YSc2GaN4 (#12), -3.6% uniaxial strain parallel to [001] / r²SCAN / electron effective mass m* 0.28 m₀
Pb2HfTiO6 (#25) / GGA-PBEsol (remark: doubtful) / electron effective mass m* 0.91 m₀